{"compound": "ordered ScSb₀.₇₅P₀.₂₅", "space_group": "#65", "method": "r²SCAN", "calculated band gap [eV]": 0.00}
{"compound": "strontium lead manganese chloride Sr₂PbMnCl₈", "space_group": "#10", "method": "HSE06", "calculated band gap [eV]": 4.82}
{"compound": "Y₃Ag₂In₉ intermetallic", "space_group": "#71", "method": "r²SCAN", "calculated band gap [eV]": 0.00}
{"compound": "β-Al2Te3", "space_group": "P21/c", "lab value": "Al2Te3 (hexagonal, P63mc): band gap = 2.3 eV", "method": "HSE06", "calculated band gap [eV]": 2.45}